Calculated properties

hydroxylated monoclinic HfO2(-111) with terminal and bridging OH densities of 2.3 and 2.3 nm⁻² respectively, band of the Mo-Cl stretch of Cl bonded to Mo (mixed with the Hf-O stretch of O bonded to Hf and Mo; Hf-O stretch of OH bonded to two Hf; 2 modes per cell) at the reacting site after the step O-H* + MoO2Cl2 → O-MoO2Cl* + HCl, computational cell 1.3 nm² in area | rev-vdW-DF2 (remark: such values missed their lab check in r2SCAN+rVV10; the product may have lower forms; less sure, as it couples to atoms that were held) | harmonic wavenumber (intensity-weighted mean) 404 cm-1
the aqueous cleavage of the In-As bond of In(OH)2(H2O)-AsH2 (a cluster model of InAs) by acid hydrolysis with H3O⁺, no further explicit waters, etchant at 1 mol/L, hydrolysis | r2SCAN-D4/SMD//B3LYP-D4 (remark: this method missed its lab check; the change with temperature is unreliable; the metal has fewer neighbors than in many solids, so may react far more easily than its film; the metal may hold too few waters; with so few waters the barrier may be far off; ωB97M-V's barriers on metals are below measured ones) | log10 of the Eyring rate per bond in s⁻¹ (80 °C, 1 mol/L of etchant) -3.5 | log10 of the Eyring rate per bond in s⁻¹ (160 °C, 1 mol/L of etchant) -0.8
crystalline La2O3 (P-3m1), etch reaction 1/2 La2O3(s) + 3 HCl(g) + 2 pyridine(g) → LaCl3(py)2(g) + 1.5 H2O(g) (py = pyridine) | HSE06-D3(BJ)//r2SCAN+rVV10 (remark: only r2SCAN+rVV10 has a lab check's verdict) | overall reaction energy per atom removed -1.91 eV
P42/nmc-phase ZrO2 with 6.25% Sc cation substitution, charge-compensated by vacancies on 1.56% of O sites, plus uncompensated vacancies on another 3.12% of O sites, cell and ions relaxed to zero stress, single Zr30Sc2O61 SQS cell | LDA (remark: the same calculation in r2SCAN+rVV10 missed its lab check) | energy relative to the polar Pca21 phase -16.3 meV per formula unit
In-Ga-Zn oxide (amorphous, 1:1:2 metal atomic ratio), O atom (bonded to 1 In, 1 Ga and 1 Zn; 2.98 Å from the defect) at interstitial H (charge -1; as H on metal; nearest metals Ga at 1.6 Å, In at 2.2 Å, Zn at 2.6 Å, Zn at 2.7 Å and Ga at 3.6 Å) | HSE06 on r2SCAN geometries (remark: such values missed their lab check; a learned potential made the glass; usually not the lowest form at this charge; includes a lasting rearrangement of the glass) | quadrupole coupling C_Q of ¹⁷O 6.06 MHz
chromium diffusion along the (10-12)[1-210] symmetric tilt grain boundary in hexagonal close-packed ruthenium | r2SCAN (remark: this method missed its lab check; may depend on the cell's width) | activation energy in the easiest direction minus the bulk's -1.31 eV | activation energy in the easiest direction minus the bulk's, plus the segregation energy -1.72 eV
Co adatom on pseudomorphic 2 ML Nb/Ta(110) | transition-state theory on r2SCAN+rVV10 (remark: not checked against measurements; functionals disagree on its spin; the added element's arrangement is assumed) | rate per path of hopping in the easiest direction (25 °C) 8.1e+06 s⁻¹ | rate per path of hopping in the easiest direction (100 °C) 9.5e+07 s⁻¹ | rate per path of hopping in the easiest direction (250 °C) 1.6e+09 s⁻¹ | rate per path of hopping in the easiest direction (400 °C) 7.6e+09 s⁻¹
transition-state structure for F diffusing into NiAl(100) (Al termination), 1.5 × 10¹⁴ F atoms/cm², between the preferred adsorption site and the preferred site up to 2.15 Å below the surface | rev-vdW-DF2 | vibrational frequency of F in the fixed host (lower of two modes across the path) 225 cm⁻¹ | vibrational frequency of F in the fixed host (higher of two modes across the path) 260 cm⁻¹
the aqueous oxidation of the Si-H bond of SiH2(CH3)-H (a cluster model of hydrogen-rich SiC or SiCO) by peracetic acid, 3 further explicit waters, etchant at 1 mol/L, an alternative to the lowest path found, one-step oxidation | ωB97M-V/SMD//B3LYP-D4 (remark: this method missed its lab check) | Gibbs energy barrier at 25 °C (largest rise from the reactants or any minimum reached first) 144.9 kJ/mol
Al(CH3)3(a) → Al(CH3)2(a) + CH3(a) on Al-terminated Al3Ta(110) with 3.6 adsorbed N(CH3)2 per nm², slab area 1.4 × 10⁻¹⁴ cm² per cell | harmonic transition-state theory on optB88-vdW//rev-vdW-DF2 (remark: the same calculation in rev-vdW-DF2 missed its lab check on clean surfaces' barriers; the layer rearranges into a higher form than its reference, and a lower one may exist; the saddle has no imaginary mode on a rigid slab; the barrier may be too low, as DFT didn't follow the whole path; the saddle is mainly another motion than the bond's breaking) | log10 of the backward rate constant in s⁻¹ (300 °C, per site at unit coverages) 4.4
reaction Rh(cod)(Cp)* → Rh(cyclo[CCHCHCHCH])(cod)* + H* on Rh(111) precovered with 7.6 CO per nm², 1.57 nm² cell, cod: 1,5-cyclooctadiene | optB88-vdW//rev-vdW-DF2 (remark: the same calculation in rev-vdW-DF2 missed its lab check on clean surfaces' barriers) | activation barrier from the adsorbed reactant 0.92 eV | energy of the transition state less that on the clean surface, both relative to the gas -0.50 eV
molybdenum disilicide (I4/mmm, #139), molybdenum atoms randomly occupying silicon lattice sites, orientational average without atomic motion, starting from ferromagnetic order, defects on 5% of silicon positions or 3.2 out of 100 sites in the crystal | LDA + Kubo-Greenwood on PBEsol geometries (remark: the true value may be far higher, owing to localization; the host has few or slow carriers, so it may be off severalfold; relaxed without spin) | residual resistivity of one spin channel alone (spin parallel to the starting moments) 760 μΩ cm | residual resistivity of one spin channel alone (spin antiparallel to the starting moments) 760 μΩ cm